Compound	Space group	Method	Remark	Result
Sr2VCl6	C2/m	Boltzmann equation in r2SCAN+U+rVV10	without scattering by spins	lowest directional κL at 300 K (r2SCAN+U, phonon BTE) 1.45 W/m·K; orientation-averaged phonon thermal conductivity at T = 300 K from r²SCAN+U Boltzmann transport calculations 2.73 W/m·K
Mg4VO5	I4/m	Boltzmann equation in r2SCAN+U	without scattering by spins	lowest directional κL at 300 K (r2SCAN+U, phonon BTE) 33.13 W/m·K; average κ_lat (r2SCAN+U, 300 K) 33.58 W/m·K
CaVSi₂O₆	C2/c	Boltzmann equation in r2SCAN+U+rVV10	without scattering by spins	lowest directional κL at 300 K (r2SCAN+U, phonon BTE) 6.96 W/m·K; lattice thermal conductivity anisotropy κ_max/κ_min at 300 K (r2SCAN+U, BTE) 1.67; orientation-averaged phonon thermal conductivity at T = 300 K from r²SCAN+U Boltzmann transport calculations 8.88 W/m·K; average lattice thermal conductivity at 300 K for a grain size of 20 nm (r2SCAN+U+rVV10) 4.28 W/m·K
MnHfCl₆ (manganese hafnium chloride)	P3̄1c	Boltzmann equation in r2SCAN+U+rVV10	without scattering by spins	lowest directional κL at 300 K (r2SCAN+U, phonon BTE) 0.59 W/m·K; ratio of maximum to minimum directional lattice thermal conductivity at 300 K from r2SCAN+U with van der Waals corrections 3; orientation-averaged phonon thermal conductivity at T = 300 K from r²SCAN+U Boltzmann transport calculations 1.37 W/m·K
BaCoO₂ (barium cobalt oxide)	P3₁21	Boltzmann equation in r2SCAN+U+rVV10	without scattering by spins	lowest directional κL at 300 K (r2SCAN+U, phonon BTE) 2.57 W/m·K; lattice thermal conductivity anisotropy κ_max/κ_min at 300 K (r2SCAN+U, BTE) 1.13; r2SCAN+U+rVV10 mean lattice thermal conductivity κl at 300 K 2.7 W/m·K
Cu3MgV4O14	P1	Boltzmann equation in r2SCAN+U	without scattering by spins	lowest directional κL at 300 K (r2SCAN+U, phonon BTE) 1.00 W/m·K; average κ_lat (r2SCAN+U, 300 K, grain size 50 nm) 1.3 W/m·K